Calculated properties

formula  symmetry  system  theory  remark  electron effective mass [mₑ]
cubic SrGeCl₆  Fm3̄m  -  DFT (PBEsol)  -  0.46
KLaTi2O6  Amm2  on the lattice of KLaHf2O6  TPSS  -  2.14
CsRbCdFeH6  P3m1  on the lattice of CsRbMgFeH6  DFT-LDA  -  1.64
hexagonal Te₂Se  P6₃mc  +3% uniaxial deformation along [0001], cell otherwise fixed  HSE06+D3  -  0.12
Rb2TaSBr5  I4mm  -  HSE06 hybrid DFT  doubtful  1.37
SrLa2SnO6  R3  -  DFT (PBEsol)  -  0.54
rhombohedral B₂Al₅P₇  R3m  -  DFT (PBEsol)  -  0.38
triclinic Y₄In₃GaO₁₂  P1̄  -  DFT (PBEsol)  -  0.39
cubic SiBr₄  I4̄3m  P = 1 GPa  TASK  -  1.52
rhombohedral RaSnF₆  R3̄  -  DFT (PBEsol)  -  0.55
C4H6N2Se3  P21/c  -  r²SCAN+D3(BJ)  doubtful: two programs disagree under rVV10  2.29
trigonal RbNaPb₂P₂  P3m1  -  DFT (PBEsol)  doubtful  0.22
monoclinic Cu₄ScInAl₂S₄Se₄  C2  -  GLLB-SC  -  0.21
tetragonal GeSiO₄  P4̄2₁m  -  AM05  -  0.36
CS2  P42/mnm  +2.25% biaxial strain in the (001) plane, other dimensions held  r²SCAN+D3(BJ)  doubtful  1.51
Mg2Zn4S5Te  P3  -  r2SCAN meta-GGA  -  0.20
CaBi2O6  P-31m  -  r2SCAN meta-GGA  -  0.37
CH3Cl  P21/c  at 4 GPa  HSE06+D3(BJ)  -  1.45
Cu2BiScSe4  I-42m  -  DFT-LDA  -  2.39
rhombohedral Al₆TeO₁₂  R3̄  -  MS2  -  0.48
rhombohedral HgBeS₂  R3m  -  PBEsol+D3(BJ)  -  0.14
trigonal LaLiCdAs₂  P3m1  -  DFT-LDA  doubtful  0.47
monoclinic W₄S₃Se₅  Pm  +0.8% (001) biaxial strain  rev-vdW-DF2  doubtful  0.52
Al2TeSe2  P1  -  AM05  doubtful  0.40
tetragonal PbZnS₂  I4̄2d  -  optPBE-vdW  -  0.48
orthorhombic BaYNaSe₃  Cmcm  -  DFT (PBEsol)  -  0.50
tetragonal Ga₂Al₄P₃Sb₃  P4̄m2  -  r2SCAN meta-GGA  -  0.18
Sr2ZnO3  P-3m1  -  HSE06 hybrid DFT  -  0.34
hexagonal BaAlBO₃F₂  P6₃/m  P = 8 GPa  r2SCAN meta-GGA  -  0.96
hexagonal GaAlSe₂  P6̄m2  -  r²SCAN+D3(BJ)  -  0.57
MgMo5Se8  F-43m  -  MVS  doubtful: the gap is so narrow that the bands may be inverted  0.57
CSe2  P42/mnm  at 4 GPa  HSE06+D3  -  0.57